DFT results

We ran r2SCAN ΔSCF on r2SCAN+rVV10 geometries on a C atom (in C7H19HfN2O; bonded to 3 H and C; one of 2 alike) of the adsorbed product of the step O-Hf(NEtMe)3* + MeOH → O-Hf(NEtMe)2(OMe)* + HNEtMe (earlier: Hf(NEtMe)4 binds at O-H and loses NEtMe as HNEtMe) on α-cristobalite SiO2(101) with 4.9 Q³ silanols/nm² (coverage 0.61 per nm²) (remark: not checked against measurements; the product may have lower forms) and found that its BE(C 1s) − BE(C 1s of C bonded to 3 H and one C in Hf(NEtMe)4 gas) is -0.46 eV, its initial-state part of the C 1s shift (relative to C bonded to 3 H and C in gaseous Hf(NEtMe)4) is 0.15 eV and its final-state (screening) part of the C 1s shift (relative to C bonded to 3 H and C in gaseous Hf(NEtMe)4) is -0.61 eV.

We ran PBEsol on substitutional Co on Si sites at the (011) twin boundary in C54 TiSi2 (0.88 solute atoms per nm², with a the shortest axis and c the longest) (remark: not checked against measurements) and found that its segregation energy from the same sort of site in bulk TiSi2 (negative if bound) at the most stable site is -0.62 eV.

We ran HSE06 on fluorine substituting for oxygen in amorphous indium gallium zinc oxide (In:Ga:Zn = 1:4:1) (Fermi level at the conduction band minimum, against ½F2 and ½O2) (remark: a learned potential made the glass; not checked against measurements) and found that its standard deviation of the site-dependent formation energy for the charge state q = +1 is 0.43 eV.

When a C atom (in C14H16Ru; bonded to H, 2 C and Ru; one of 5 alike) of reacted Ru(EtCp)2 (split into C14H16Ru (on Ru) and 2 × H (on Ru)) on bare Ru(0001) (coverage 0.99 per nm²) is calculated with r2SCAN+rVV10 (remark: other products may be lower), the d_C-H is 1.09 Å, the min. C-C bond distance is 1.42 Å, the length of the longest carbon–carbon bond is 1.46 Å, the d_C-Ru is 2.21 Å and the Δz above the uppermost heavy atom of the adsorbate-free surface is 2.6 Å.

When acetic acid adsorbed on bare wurtzite ZnO(10-10) (coverage 0.75 per nm², reacted: split into C2H3O2 (on Zn) and H (on O), 1 O-H bond opened) is calculated with r2SCAN+rVV10, the summed Bader charge over the original adsorbate atoms is -0.11 e and the adsorbate-induced shift of the vacuum level is -0.34 eV.

We ran transition-state theory on optB88-vdW//r2SCAN+rVV10 on the reaction Ru(dmbd)(CO)3 → Ru(dmbd)(CO)2* + CO* (Ru(dmbd)(CO)3 = tricarbonyl(2,3-dimethylbutadiene)ruthenium) on bare TiN(100) (1.16 nm² cell, gas at 10 Pa) (remark: r2SCAN+rVV10 missed its lab check on sticking probabilities; the product can fall back, so it assumes a further step that takes 1 s; with estimated vibrations) and found that its lg(r_net / s⁻¹) per site, competing pathways excluded, T = 150 °C is -2.5, its lg(r_net / s⁻¹) per site, competing pathways excluded, T = 250 °C is -4.0, its lg(r_net / s⁻¹) per site, competing pathways excluded, T = 350 °C is -6.0 and its lg(r_net / s⁻¹) per site, competing pathways excluded, T = 450 °C is -7.4.

When a C atom (in C10H14IrO4; bonded to 3 H and C; one of 4 alike) of the adsorbed product of the step Si-H* + Ir(acac)3 → Si-Ir(acac)2* + Hacac on Si(100)-(2×1), with one H on each dimer atom (coverage 0.85 per nm²) is calculated with r2SCAN+rVV10 (remark: the product may have lower forms), the d_C-H is 1.09 Å, the bonded C–C distance is 1.50 Å and the Δz above the uppermost heavy atom of the adsorbate-free surface is 3.5 Å.

We ran HSE06 on Si-site Fe (Fe_Si) in 4H-SiC (P6_3mc, No. 186) (4H polytype, charge +2, spin 1, on the hexagonal site of Si, about C3v symmetry, nucleus: Si with 4 C at 1.87 to 1.93 Å, 3.11 Å from the atom with the most spin, mean of 3 alike) (remark: may be spin-contaminated; the isotropic part lacks core polarization) and found that its A_iso(²⁹Si) is -9.67 MHz and its axial component b of the ²⁹Si hyperfine tensor (A∥ = a + 2b) is -1.18 MHz.